Simulation summary

Compound	Symmetry	Case	Theory	Remark	Work function [eV]
Sr4RhAg2	#12	(110) facet, 13.2 Å film	PBEsol	-	2.64
Pd7Ag2	-	(10-11)-oriented film, about 11 Å thick ({311} on the underlying cubic axes), with Li for the outermost Ag	HSE06	-	4.28
Nb4V2C3	-	(10-10)-oriented film, about 9 Å thick ({11-20} on the underlying hexagonal axes), with Ta for the outermost Nb	HSE06	doubtful	3.40
Mo2GaC	-	(10-10)-oriented film, about 8 Å thick, with Al for the outermost Ga	PBEsol	-	4.32
ScAuSi	P-6m2	(11-20) surface, 8.4 Å film	LDA	-	4.53
BaGa3Al	-	(100) film, about 11 Å thick, with Mg for the outermost Al	PBEsol	-	3.32
CaAg2Sn	Pmmn	(001) surface, 10.6 Å film	r2SCAN	-	3.22
RuPtNi2	#119	(100) facet, 5.4 Å film	HISS	-	5.22
Hf2TaC2N	#156	(11-20) facet, 6.4 Å film	HSE06	-	3.45
Ti2V2Mn	#139	(101) facet, 11.8 Å film	optPBE-vdW	-	3.66
Zr5TiZn4	P4/mmm	(110) surface, 9.2 Å film	r2SCAN	-	4.04
CV2	#60	(001) facet, 12.5 Å film	r2SCAN+D3(BJ)	-	3.30
Zr4GaSi	-	(101)-oriented film, about 8 Å thick (on the ordered crystal's own axes)	HSE06	-	3.45
AuCu2SiS4	#121	(100) facet, 5.4 Å film	r2SCAN	-	6.18
Ir4CuGa3	#139	(100) facet, 10.6 Å film	HSE06	-	5.03
RhTeCl	-	neutral Cl on the Te site in a sheet, 36-atom cell	PBEsol	doubtful	4.42
ZnNbF6	#149	(11-20) facet, 12.5 Å film	r2SCAN	-	4.89
Sc3RhCo2	#123	(101) facet, 11.8 Å film	PBEsol	-	3.49
Ru2CuAl3	#129	(100) facet, 4.2 Å film	HSE06	-	4.49
Ge2SnTe4	#12	(110) facet, 15.5 Å film	optB86b-vdW	-	4.95
SrPdP	#109	(100) facet, 6.3 Å film	r2SCAN+SOC	-	3.57
LaRu2Sb2	-	(101)-oriented film, about 8 Å thick (on the ordered crystal's own axes), with As for the outermost Sb	HSE06	doubtful	4.61
PdCu2Sn4	#166	(10-11) facet, 7.3 Å film	rMS-RPBEl	-	4.10
Y3RhPd2InSn2	#38	(110) facet, 3.6 Å film	PBEsol	-	3.32
Nb2W2Mo	Fmm2	(110) surface, 5.2 Å film	HISS	-	4.00
NbRh5	#65	(100) facet, 3.8 Å film	v2-sregTM	-	4.86
GeS	-	N substituting for S in a sheet, 11.1% N	HSE06	doubtful: a missing or small moment may come from starting with too little spin, or none	6.20
Mg2ZrIr3	#65	(010) facet, 6.7 Å film	LDA	-	4.77
Ti3Pt5	#123	(110) facet, 7.0 Å film	PBEsol	-	4.67
Ag3ZnIn3	#194	(0001) facet, 11.1 Å film	PBEsol	-	4.21
Ta3TiVC5	I4mm	(110) surface, 6.6 Å film	r2SCAN	-	3.55
Ca2PtAs2	-	(001)-oriented film, about 10 Å thick (on the ordered crystal's own axes), with Sb for the outermost As	HSE06	-	4.93